Simulation summary

| Formula | Theory | Result |
|---|---|---|
| B for Si in plane 3 (site 1, with 4 Si as neighbours) at a contact of amorphous Ti0.33Si0.67 on Si, sample 3 | r2SCAN (VASP, relaxed) | segregation energy from the bulk -0.236 eV; shift of the electron barrier 0.698 eV; volume added by the dopant -10.1 Å³ |
| Al for Si in plane 2 (site 4, with 1 Ti and 4 Si as neighbours) at a contact of amorphous Ti0.50Si0.50 on Si, sample 4 | r2SCAN (VASP, relaxed, force limit: 0.01) | segregation energy from the bulk -0.997 eV; shift of the electron barrier 0.245 eV; volume added by the dopant 0.233 Å³ |
| oxygen adsorbed on Ti(0001) | r2SCAN (our DFT code) | O adsorption energy at 1/4 ML -6.39 eV; change in work function at 1/4 ML -0.18 eV |
| Mo Σ5(310) GB + S_i (site 1) + S_i (site 3) | PET-MAD (a learned potential) | segregation energy per defect -2.13 eV; excess volume 1.78 Å |
| O–Si(IV)–O migration pathway of sulfur at the interface between Si(001) and SiO2 (structure B strained by +6.0%, around site 32, Si–O–Si bridges of 157° and 152°) | PET-MAD (a learned potential) | energy change in the hop 0.494 eV; migration barrier 1.44 eV |
| oxygen on the (111) face of nickel subjected to -3% strain | PET-MAD (a learned potential, free layers: 6, layers: 8) | O adsorption energy at 1/4 ML -3.42 eV; O adsorption energy from 1/4 to 1/2 ML -2.26 eV; O adsorption energy from 1/2 to 1 ML -0.284 eV; upright O vibration at 1/4 ML 571 cm⁻¹ |
| O2/Re(0001) with 3/8 ML coadsorbed oxygen (distant from the pair) | HSE06 (our DFT code) | O2 dissociation barrier 0.03 eV; O2 dissociative adsorption energy -7.11 eV; work function before O2 arrives 5.47 eV |
| Pb hopping along Si⁰-Si³⁺-O at a Si(001)/SiO2 interface, model A (entry 5: Si-Si 2.33 Å, Si-O-Si 131°) at +3.0% strain | PET-MAD (a learned potential) | formation energy relative to the atom in crystalline Si 2.41 eV; energy change in the hop 0.719 eV |
| Te jump along the O-Si⁴⁺-O unit at site 16, with Si-O-Si angles of 140° and 162°, in model A of the Si(001)/SiO2 interface strained by -8.0% | PET-MAD (a learned potential) | formation energy relative to the atom in crystalline Si 2.91 eV; migration barrier 1.08 eV |
| a-Ti0.50Si0.50/Si interface model 15 with As_Si in plane 2 (site 1, 4 Si in the first shell) | a tunnelling model on HSE06 + SOC | log10 of the contact resistivity in Ω cm² -9.21 |
| O on 2 ML Re/Ta(110) under -3% strain | the mean of r2SCAN and BEEF-vdW | O adsorption energy at 1/4 ML -4.12 eV; O adsorption energy from 1/4 to 1/2 ML -3.42 eV; O adsorption energy from 1/2 to 1 ML -2.85 eV; change in work function at 1/4 ML -0.06 eV; upright O vibration at 1/4 ML 509 cm⁻¹; energy of swapping the top two layers under oxygen 0.00 eV/atom |
| a-Co0.50Si0.50/Si interface model 2 with As_Si in plane 3 (site 1, 4 Si in the first shell) | HSE06 + SOC | segregation energy from the bulk -0.962 eV; shift of the electron barrier -0.750 eV |
| substitutional P on Si site 11 (8 Ti and 1 Si neighbors) in the film of the amorphous Ti0.50Si0.50/Si contact (sample 14) | HSE06 (our DFT code, unrelaxed) | segregation energy from the bulk -1.26 eV; shift of the electron barrier -0.0152 eV |
| Pd diffusion along the Si³⁺-Si³⁺-O path at the Si(001)/SiO2 interface (model B, entry 1, Si-Si bond length 2.26 Å, Si-O-Si bond angle 123°) | HSE06 | energy change in the hop 1.64 eV; migration barrier 1.68 eV |
| the insertion of AlF into H3Ge-Br | OrbMol (a learned potential, on PBE0 structures) | binding energy of the complex 17.81 kJ/mol; reaction energy -148.88 kJ/mol |
| amorphous Ti0.62(Si,Ge)0.38 contact on Si0.5Ge0.5 (sample 3) with Sn in place of the plane-1 Si atom at site 1 (adjacent to 3 Ti, 2 Ge and 1 Si) | a tunnelling model on HSE06 + SOC | log10 of the contact resistivity in Ω cm² -8.82 |